Calculated properties

- cubic CaMn3V4O12 [Im-3], Fe atom occupying a vanadium lattice site, substituted fraction x = 1/8: PBEsol substitutional energy 3.3 eV
- rhombohedral magnesium hexafluorostannate [R-3], Si atom occupying a Sn lattice site, substituted fraction x = 1/4: PET-OMat-S+D3(BJ) (machine-learned potential) substitutional energy -2.9 eV
- trigonal Ba3CaFe2O9 [P-3m1], In atom occupying a Fe lattice site, substituted fraction x = 1/4: r²SCAN+rVV10 substitutional energy 2.1 eV
- trigonal HfPd2Te6 [P-3m1], Pt atom occupying a Pd lattice site, substituted fraction x = 1/8: HSE06+D3(BJ) substitutional energy -0.3 eV
- orthorhombic WMoS3Se [Pmc2_1], Sb atom occupying a S lattice site (site 3 of 3), substituted fraction x = 1/12: SevenNet-l3i5+D3(BJ) (machine-learned potential) substitutional energy 2.0 eV
- L12 Fe3Pt, Sb atom occupying a Fe lattice site, substituted fraction x = 1/24: PBEsol substitutional energy -0.1 eV
- rhombohedral In2Ga3AlN6 [R3], O atom occupying a N lattice site (site 4 of 4), substituted fraction x = 1/12: HSE06 (remark: doubtful: it includes the strain energy of another functional's geometry) substitutional energy -1.0 eV
- tetragonal Cd3SnTe4 [I-42m], Al atom occupying a Sn lattice site, substituted fraction x = 1/4: PBEsol substitutional energy -0.1 eV